Computed values

Formula	Space group	Method	Remark	Transition-state energy for splitting H2O in r2SCAN [eV]
orthorhombic CeIrGe (101) surface	Pnma, no. 62	r²SCAN	on (101), O next to Ce, H to Ce and Ir, at a higher saddle than the lowest, with the bond at 1.24 Å	-0.562